Calculated properties

Crystal  Symmetry  Method  Enthalpy of formation [eV/atom]
RbBSe3  No. 14  r²SCAN  -0.7